rhombohedral Sc4RuIr2Sn (space group R-3m) was studied in r2SCAN, where its wavelength of the reflectance dip equals 410 nm and its reflectance at the dip equals 37 %.
orthorhombic HoCo5P3 (space group Pnma) was studied in r2SCAN, where its average QTAIM atomic volume of Ho equals 13.5 Å^3, its average QTAIM atomic volume of Co equals 10.4 Å^3 and its average QTAIM atomic volume of P equals 13.9 Å^3.